First-principles data

| formula | space group | lab value | theory | result |
|---|---|---|---|---|
| rhombohedral Sc5SbTe4 | #166 | - | vdW-DF3-opt2 | mass density 5.67 g/cm3; energy above the convex hull of competing phases -2 meV/atom; Fermi-level density of states 0.67 per eV per atom |
| rhombohedral Ho4S3 | #166 | - | r²SCAN | mass density 7.96 g/cm3; Fermi-level density of states 0.34 per eV per atom |
| TlAsO4 | I41/a | - | r2SCAN+rVV10 | mass density 8.20 g/cm3; energy above the convex hull of competing phases -46 meV/atom; E_coh 4.00 eV atom⁻¹ |
| trigonal BiGaTeO6 | #149 | - | GGA-PBEsol | mass density 7.20 g/cm3; energy above the convex hull of competing phases -27 meV/atom |
| tetragonal Ca3YZn4 | #123 | - | r²SCAN | mass density 4.08 g/cm3; energy above the convex hull of competing phases 25 meV/atom; E_coh 2.30 eV atom⁻¹; Fermi-level density of states 0.60 per eV per atom |
| tetragonal Sc2ZrN3 | #139 | - | r²SCAN | mass density 5.33 g/cm3; energy above the convex hull of competing phases 2 meV/atom; E_coh 6.83 eV atom⁻¹; Fermi-level density of states 0.18 per eV per atom |
| tetragonal Ca2Ge7O16 | #117 | - | r²SCAN | mass density 4.66 g/cm3; energy above the convex hull of competing phases 2 meV/atom; E_coh 5.19 eV atom⁻¹ |
| BaCo2Ge2 | I4/mmm | - | r²SCAN | mass density 6.59 g/cm3; energy above the convex hull of competing phases 53 meV/atom; E_coh 4.18 eV atom⁻¹; Fermi-level density of states 0.29 per eV per atom |
| tetragonal dinickel silicide (Ni2Si) | #139 | Ni2Si (δ, Pnma): density 7.27 g/cm³ | r²SCAN | mass density 6.63 g/cm3; energy above the convex hull of competing phases 145 meV/atom; E_coh 5.04 eV atom⁻¹; Fermi-level density of states 0.39 per eV per atom |
| rhombohedral GaSb3Te6 | #160 | - | HSE06+D3 | mass density 6.87 g/cm3; energy above the convex hull of competing phases 40 meV/atom |
| monoclinic MnZnSb | #11 | MnZnSb (ZrSiSe type, P4/nmm): density 7.11 g/cm³ (refined occupancies Mn 0.889, Zn 0.942, X-ray diffraction) | r²SCAN | mass density 7.06 g/cm3; energy above the convex hull of competing phases 39 meV/atom; E_coh 2.53 eV atom⁻¹; Fermi-level density of states 0.40 per eV per atom |
| rhombohedral LiHfS2 | #160 | - | r2SCAN+rVV10 | mass density 5.88 g/cm3; energy above the convex hull of competing phases 80 meV/atom; E_coh 5.28 eV atom⁻¹; Fermi-level density of states 0.31 per eV per atom |